Calculated properties

In$_4$AlSb$_3$P$_2$ (space group Cm, #8), -0.5% (001) biaxial strain by PET-OMAD-S (machine-learned potential) (remark: without LO-TO splitting) → highest Γ-point phonon frequency 403 cm-1
La$_2$Ag$_2$O$_5$ (lanthanum silver oxide) (space group C2/m, #12), -1.5% (100) biaxial strain by DFT-PBEsol (remark: without LO-TO splitting) → highest Γ-point phonon frequency 565 cm-1
Zn2LaS3 (space group P-3m1) by PET-OMat-S (machine-learned potential) (remark: doubtful: it relaxed to a cell whose proportions differ from the given one's by over 8%; without LO-TO splitting) → highest Γ-point phonon frequency 238 cm-1
GeSSe (space group P$\bar{3}$m1, #164), at the lattice parameters of HfSSe by optB88-vdW (remark: without LO-TO splitting) → highest Γ-point phonon frequency 320 cm-1
Sc$_4$AlN$_5$ (scandium aluminum nitride) (space group Immm, #71) by DFT-PBEsol (remark: without LO-TO splitting) → highest Γ-point phonon frequency 690 cm-1
RbYRuH6 (space group F-43m) by PBE0 (remark: without LO-TO splitting) → highest Γ-point phonon frequency 1789 cm-1
WPt5 (space group P-62m) by EAM (force field) (remark: without LO-TO splitting) → highest Γ-point phonon frequency 148 cm-1
Na4ZnAs2 (space group R-3m), -2.4% biaxial strain in the (0001) plane by DFT-PBEsol (remark: without LO-TO splitting) → highest Γ-point phonon frequency 333 cm-1
Al2InGaAsSb3 (space group Amm2) by PET-MAD-S 1.6 (machine-learned potential) (remark: without LO-TO splitting) → highest Γ-point phonon frequency 324 cm-1
MoSi2-type Ti$_2$Pd (space group I4/mmm, #139), -1.5% (100) biaxial strain by hybrid DFT (HSE06) (remark: without LO-TO splitting) → highest Γ-point phonon frequency 332 cm-1
CaMgIn (space group P4/nmm), at 1 GPa by DFT-PBEsol (remark: without LO-TO splitting) → highest Γ-point phonon frequency 247 cm-1
SrNbNiAs2 (space group I-4m2) by DFT (r2SCAN) (remark: without LO-TO splitting) → highest Γ-point phonon frequency 280 cm-1
In4N3As (space group P3m1), -1.2% uniaxial strain along [0001] by DFT (r2SCAN) (remark: doubtful: the k-mesh, or the interpolation on it, may be too coarse; without LO-TO splitting) → highest Γ-point phonon frequency 542 cm-1
Hf$_2$WSe$_2$Te$_4$ (space group P3m1, #156) by r²SCAN+rVV10 (remark: without LO-TO splitting) → highest Γ-point phonon frequency 229 cm-1
NaLi$_2$VO$_4$ (sodium lithium vanadium oxide) (space group I$\bar{4}$2m, #121) by DFT (r2SCAN) (remark: without LO-TO splitting) → highest Γ-point phonon frequency 839 cm-1
TiW$_2$RuN$_4$ (titanium tungsten ruthenium nitride) (space group P$\bar{3}$m1, #164) by DFT-PBEsol (remark: without LO-TO splitting) → highest Γ-point phonon frequency 602 cm-1
AlBN$_2$ (space group Pmn2$_1$, #31) by DFT (r2SCAN) (remark: without LO-TO splitting) → highest Γ-point phonon frequency 997 cm-1
YRu2GeSi (space group I4mm), +1% biaxial strain in the (001) plane by hybrid DFT (HSE06) (remark: without LO-TO splitting) → highest Γ-point phonon frequency 393 cm-1
ZrNiSi$_2$ (zirconium nickel silicide) (space group P4/nmm, #129) by DFT-PBEsol (remark: without LO-TO splitting) → highest Γ-point phonon frequency 388 cm-1
rock-salt NbC (space group Fm$\bar{3}$m, #225), +0.75% uniaxial deformation along [111] by optB88-vdW (remark: without LO-TO splitting) → highest Γ-point phonon frequency 504 cm-1 [experiment: unstrained NbC (Fm-3m): zone-centre TO phonon = 17 THz (zone-centre optical mode, TO and LO not distinguished)]
fluorite-type PtSn$_2$ (space group Fm$\bar{3}$m, #225), -1.2% (110) biaxial strain by DFT-PBEsol (remark: without LO-TO splitting) → highest Γ-point phonon frequency 150 cm-1
Li$_2$TlPO$_4$ (space group I$\bar{4}$2m, #121) by DFT (r2SCAN) (remark: without LO-TO splitting) → highest Γ-point phonon frequency 983 cm-1
Sr-Ca-Au-Ga compound SrCaAu$_2$Ga$_2$ (space group P$\bar{3}$m1, #164) by HISS (remark: without LO-TO splitting) → highest Γ-point phonon frequency 210 cm-1
Al$_3$NPAs (space group P3m1, #156) by DFT-PBEsol (remark: without LO-TO splitting) → highest Γ-point phonon frequency 665 cm-1